First-principles data

formula	symmetry	system	method	remark	result
La2YLuO6	P21/c	neutral Y vacancy, 40-atom cell, from the pure elements	HSE06	doubtful: it includes the strain energy of another functional's geometry	E_f 15.01 eV
tetragonal HfTi3N4	I4/mmm	neutral V_{Ti} defect (site 2 of 2), 32-site supercell, all Δμ = 0 relative to the elemental phases	PBEsol	-	E_f 3.47 eV
orthorhombic Pd4Cu5	Immm	-	r²SCAN	-	formation enthalpy -0.09 eV per atom
Ta6Nb5	C2/m	-	r²SCAN	-	a-axis length 13.67 Å; unit-cell parameter b 4.685 Å; lattice parameter c 7.173 Å; mass per unit volume 12.97 g cm⁻³; average nearest-neighbor distance 2.824 Å; angle β between the conventional lattice vectors a and c 120.2 °
tetragonal LiIn2BiS2	I-4m2	-	optB88-vdW	-	average DOS within approximately ±0.4 eV of the Fermi level 0.151 states/eV per atom
tetragonal WVO4	P-421m	Nb_{W} defect, 25% Nb doping	LDA	-	average DOS within approximately ±0.4 eV of the Fermi level 0.563 states/eV per atom; spin polarisation in the vicinity of the Fermi level 29.42 %; max. atomic spin moment m_s 1.819 μ_B
AuAsTe	-	(010) film, about 8 Å thick (on the ordered crystal's own axes), with Sb for the outermost As	r²SCAN	-	work function Φ 4.53 eV
tetragonal NiCo2O4	I41/amd	Au_{Ni} defect, site fraction 1/4	PBEsol	-	average DOS within approximately ±0.4 eV of the Fermi level 0.634 states/eV per atom; spin polarisation in the vicinity of the Fermi level -46.79 %; total spin moment m_s of the cell 6.995 μ_B; max. atomic spin moment m_s 1.261 μ_B
Ba4PdZn3	Pmm2	Hg substituting for Zn (site 3 of 3), 1 in 12	r²SCAN+SOC	doubtful: it includes the strain energy of another functional's geometry	ΔE_sub -0.90 eV
ilmenite ZnSnO3	-	Ca_{Zn} defect, site fraction 1/8	rev-vdW-DF2	doubtful: it includes the strain energy of another functional's geometry	ΔE_sub -3.60 eV
trigonal TiSn3S8	P3m1	I_{S} defect (site 7 of 8), site fraction 1/24	LDA	doubtful: it includes the strain energy of another functional's geometry	ΔE_sub 0.36 eV
(100)-oriented tetragonal Zr2Co2Au surface	P4/mbm	10.4 Å thick layer	r²SCAN	-	work function Φ 3.61 eV
W4Sn2TeS7Se4	P1	close pair	HSE06	doubtful: it includes the strain energy of another functional's geometry	defect pairing energy (negative when pairing is favourable) 0.326 eV
MoAl4	Cm	Bi substituting for Al (site 4 of 7), 1 in 24	optB88-vdW	doubtful: it includes the strain energy of another functional's geometry	ΔE_sub 1.60 eV
(11-20)-oriented trigonal BaV2F6 surface	P-31m	8.3 Å thick layer	HSE06	not the ground state	calculated bandgap 2.65 eV
InGaAl2S6	C2/c	neutral In vacancy, 40-atom cell, from the pure elements	PBEsol	-	E_f 3.98 eV